HSE06+D3(BJ) predicts that 3R-WSe2 (R3m) (remark: doubtful: it includes the strain energy of another functional's geometry) has an energy relative to the trigonal prismatic (2H) structure of 2.68 meV/atom.